crystal	system	functional	magnetic moment enclosed by the atom-centred spheres of the SiF at a simulation time of 118.43 fs [Bohr magnetons]
Si(111), with one Cl on each top Si atom, then modified (Cl replaced by F: 7.8 per nm²)	recoil ejection of SiF from the surface, kick along the outward normal to the group SiF as a whole, which has 3 Si-Si bonds to the surface and whose Si lies 1.61 Å below the highest atom, 1.15 nm² cell at 0 K, one trajectory after a recoil of 7.584 eV	r²SCAN molecular dynamics	0.22